Calculations on an O atom (neighbours Zn at 1.85 Å (which has 3 O), In at 2.03 Å (4 O), In at 2.22 Å (6 O); 3.19 Å from the defect) at an O vacancy (charge +2; the missing O was bonded to 2 In and 1 Zn; nearest metals Zn at 2.0 Å, In at 2.0 Å, In at 2.6 Å, Ga at 3.1 Å and Ga at 3.2 Å) in melt-quenched amorphous InGaZnO4 (quench rate 270 K/ps) (broadening = 1 eV, energy calibrated to expt. ZnO peak) with r2SCAN with half a core hole (remark: not checked against measurements; a learned potential made the glass) yield a peak cross-section of the O K-edge absorption (1st of 3 peaks) of 1.24 Mb, a peak cross-section of the O K-edge absorption (2nd of 3 peaks) of 0.81 Mb and a peak cross-section of the O K-edge absorption (3rd of 3 peaks) of 0.63 Mb.